First-principles data

Calculations on LiBaAl3N4 (I41/a) with G0W0 with the Bethe-Salpeter equation (from r2SCAN) yield an energy of the lowest direct exciton by G0W0 and the Bethe-Salpeter equation of 3.96 eV and a calculated binding energy of the exciton that the optical gap counts of 0.42 eV.

With r2SCAN meta-GGA, we obtain for a (0 1 0)-oriented Al₂GeO₅ surface (Cc, #9) a surface energy of 2.15 J/m2.

Calculations on rhodium monosilicide (P2₁/c, #14) with HSE06 hybrid DFT yield a calculated band gap of 0.00 eV.

With r2SCAN+rVV10, we obtain for a (1 1 0)-oriented W₃TeS₅ surface (Cmc2₁, #36) a surface energy of 1.59 J/m2.

With r2SCAN meta-GGA, we obtain for perovskite neodymium gallium oxide an energy of formation of -2.93 eV/atom.

With r2SCAN meta-GGA, we obtain for MgRh4ZnTe2 (P4mm) an energy of formation of -0.39 eV/atom.

Calculations on a (0 1 2)-oriented CuBaLiTe₂ surface (Fddd, #70) with r2SCAN meta-GGA yield a surface energy of 0.34 J/m2.

With r2SCAN meta-GGA, we obtain for Mn3Os2Si (Immm) (no spin) a density of 13.36 g/cm³, a cohesive energy of 4.89 eV/atom and a states at Fermi level of 1.161 per eV per atom.

With r2SCAN meta-GGA, we obtain for a (0 1 0)-oriented InBa₂LiTe₃ surface (Cmce, #64) (remark: perhaps lowered by a distortion) a surface energy of 0.24 J/m2.

With r2SCAN meta-GGA, we obtain for ThSiS₄ (I4₁/amd, #141) a bulk modulus of 70 GPa.

With r2SCAN, against HSE06's band edges, we obtain for Sb replacing Te in Al₂SrTe₄ (I422, #97) a defect's donor level, below the conduction-band bottom of 1.77 eV, a defect's acceptor level, above the valence-band top of 1.07 eV, a defect's deepest level, from the nearer band edge of 1.07 eV, a peak energy of the acceptor's emission of 0.75 eV and a defect's classical barrier to capture of 0.36 eV.

With r2SCAN+rVV10, we obtain for CdThSe3 (Cmcm) a bulk modulus of 76 GPa.